monoclinic ZrO2 (P21/c, monoclinic), (Ga_Zr–F_i) defect complex, charge -1, spin 1/2, about C1 symmetry, nucleus: Zr with 7 O at 2.09 to 2.29 Å and 1 F at 2.15 Å, 2.22 Å from the atom with the most spin / DD-PBE0 on HSE06 geometries (remark: this charge is never the stable one; the isotropic part lacks core polarization) / ⁹¹Zr anisotropic hyperfine coupling constant b (A∥ = a + 2b) 0.71 MHz